Simulation summary

crystal & system & theory & remark & ionization potential (IP) [eV] \\
\hline
SbScSeTe$_{2}$ & freestanding sheet & DFT (PBE) & doubtful & 4.37 \\
HfZrS4 & sheet, +2.4% uniaxial strain along a shortest lattice vector, other dimensions held & HSE06@PBE & - & 6.91 \\
SnSe & sheet, +1.5% biaxial strain in its plane & PW91 & - & 4.61 \\
Ga6Te3SeS2 & sheet & HSE06@PBE & doubtful & 5.82 \\
ordered HfS$_{1.5}$Se$_{0.5}$ & freestanding sheet & rVV10 & - & 6.13 \\
GaS (gallium sulfide) & freestanding sheet & SCAN & - & 6.47 \\
Sb2Se3 & sheet, +2% biaxial strain in its plane & PBEsol+D3 & - & 5.16 \\
ordered InSe$_{0.75}$S$_{0.25}$ & freestanding sheet, ε$_{biax}$ = +1.6% in plane & r2SCAN meta-GGA & doubtful & 6.18 \\
MoSeTe & freestanding sheet & r2SCAN meta-GGA & doubtful & 4.15 \\
GaTe & sheet & PBEsol+D3 & - & 5.00 \\
MoS$_{2}$ (molybdenum sulfide) & freestanding sheet, -0.8% in-plane uniaxial strain perpendicular to the shortest lattice vector & DFT (PBEsol) & - & 5.92 \\
ordered GaTe$_{0.5}$Se$_{0.5}$ & freestanding sheet, ε$_{biax}$ = +0.5% in plane & HSE06 hybrid DFT & doubtful & 6.12 \\
ZrSSe & sheet, on the lattice of PtSSe & DFT (PBE) & doubtful & 5.69 \\
CdBr2 & sheet, on the lattice of HgBr2 & PBE+D3(BJ) & - & 6.97 \\
Bi$_{2}$Se$_{2}$Te & freestanding sheet & HSE06@PBE & - & 6.27 \\
Cd2PI & sheet & HSE06 hybrid DFT & doubtful & 4.67 \\
BiSbSeTe2 & sheet, +3.2% uniaxial strain in its plane, at right angles to a shortest lattice vector & r2SCAN meta-GGA & doubtful & 5.50 \\
AlN & sheet, -1.6% uniaxial strain along a shortest lattice vector & DFT (PBEsol) & - & 5.42 \\
MoSe2 & sheet & HSE06 hybrid DFT & - & 5.78 \\
Zr3S5Se & sheet & r2SCAN meta-GGA & - & 6.53 \\
MoSSe & sheet, +4.8% biaxial strain in its plane & HSE06@PBE & - & 5.58 \\
GeS & sheet, +1.5% biaxial strain in its plane & DFT (PBE) & - & 5.17 \\
Sn$_{3}$S$_{2}$Te$_{3}$Se & freestanding sheet & DFT (PBEsol) & doubtful & 5.50 \\
Sn$_{2}$TiS$_{3}$Se$_{3}$ & freestanding sheet, uniaxial ε = +0.5% along the shortest lattice translation & r2SCAN meta-GGA & doubtful & 6.38 \\